First-principles data

We ran r²SCAN+rVV10 on a-Ta2O5-Nb2O5-GeO2 (molar ratio 49.1:26.3:24.6) (remark: a learned potential made the glass) and found that its material density is 6.06 g cm⁻³.
When amorphous Fe49B29Co22 is calculated with r2SCAN (remark: a learned potential made the glass), the material density is 7.452 g cm⁻³, the average coordination number is 12.05, the bond length (mean) is 2.403 Å and the formation energy per atom is -0.023 eV/atom.
We ran r²SCAN+rVV10 on amorphous Ge26Se74 (remark: a learned potential made the glass) and found that its material density is 4.14 g cm⁻³.
We ran r²SCAN+rVV10 on amorphous Al2O3-doped SiO2 (13 mol% Al2O3) (remark: a learned potential made the glass; the cells have voids) and found that its material density is 2.35 g cm⁻³.
When a-Ge40Se34Ga26 is calculated with r²SCAN+rVV10 (remark: a learned potential made the glass), the material density is 4.99 g cm⁻³.
When a-In2O3-ZnO-HfO2 (molar ratio 23.5:42:34.6) is calculated with r²SCAN+rVV10 (remark: a learned potential made the glass), the material density is 7.39 g cm⁻³.
When amorphous Al2O3-doped HfO2 (2.6 mol% Al2O3) is calculated with r²SCAN+rVV10 (remark: a learned potential made the glass), the material density is 9.19 g cm⁻³.
We ran r²SCAN+rVV10 on amorphous Ta75Ti25 oxide (remark: a learned potential made the glass) and found that its material density is 6.88 g cm⁻³.